Simulation summary

* tetragonal TbAl2 (terbium dialuminide) (space group No. 141): PET-OMat-S (machine-learned potential) volume 20.5 Å³/atom